r2SCAN+D3(BJ) predicts that monoclinic C26H12Br4GaS14 (space group P2_1/m) (+1.6% (001) biaxial strain, out-of-plane dimension fixed) has a density of states within about 0.4 eV of the Fermi level of 0.057 states/eV per atom.